First-principles data

[DFT (PBEsol)] MnTeMoO6, neutral Mn vacancy (V_Mn) in a sheet, supercell of 36 atoms (remark: doubtful): computed width of the largest electronic gap close to E_F = 0.410 eV
[DFT (PBEsol)] AuGaTe3 (010) in P-1, 6.4 Å thick layer: average distance from each atom to its closest neighbor = 2.613 angstrom, slab thickness d between the centres of the outermost atoms = 5.515 angstrom, separation of the closest pair of atoms = 2.570 angstrom
[MS0] HfPt3S3Se5 in Cm, neutral Pt vacancy (V_Pt) (site 2 of 3), supercell of 24 atoms: computed E_LUMO − E_HOMO = 0.000 eV
[MS-PBEl] GeSi6C (11-20) in R3m, 5.5 Å thick layer: E_vac − E_F = 4.98 eV
[r2SCAN meta-GGA] CaLa2Ru in C2/m: separation of the closest pair of atoms = 2.669 angstrom
[vdW-DF2] Na2ThAg2Se4 in C2/m (remark: doubtful: it includes the strain energy of another functional's geometry): enthalpy of formation = -1.05 eV atom⁻¹
[r2SCAN+D3(BJ)-ATM] Sn2PtS6 in C2/m, two-dimensional crystal, 2-layer: valence band maximum below the vacuum level = 6.61 eV
[r2SCAN+SOC] Mg5GaSn in P4/mmm, Zn substitutional on Ga (Zn_Ga), substitution level 1/8 (remark: doubtful): DOS within ~0.4 eV of E_F = 0.250 states/eV per atom
[HSE06 hybrid DFT] CaScSe2 in P4/nmm: DOS within ~0.4 eV of E_F = 0.300 states/eV per atom
[r2SCAN meta-GGA] FrSnTe3 in P-1 (remark: doubtful): m_h* (harmonic average over directions) = 1.112 m₀
[MACE-MPA-0 (machine-learned potential)] CuSnO3 in Pmma (remark: doubtful: it includes the strain energy of another functional's geometry): enthalpy of formation = -1.14 eV atom⁻¹
[HISS] AcOH (10-10) in R-3m, 4.8 Å thick layer: valence band maximum below the vacuum level = 4.60 eV